First-principles data

Task: estimate the HSE result for PtCu5Al4 (P3m1) (-1.2% biaxial strain in the (0001) plane) (remark: doubtful).
Answer: electronic DOS in a window of about ±0.2 eV centered on the Fermi energy 0.331 states/eV per atom